- Y2RhPtSi4 in Amm2, No. 38: DFT (r2SCAN) mean Bader basin volume (Y) 15.3 Å³, mean Bader basin volume (Rh) 21.6 Å³, mean Bader basin volume (Pt) 25.5 Å³, mean Bader basin volume (Si) 16.3 Å³
- InTi4Se8 in F-43m, No. 216: DFT (r2SCAN) mean Bader basin volume (In) 20.7 Å³, mean Bader basin volume (Ti) 10.3 Å³, mean Bader basin volume (Se) 30.2 Å³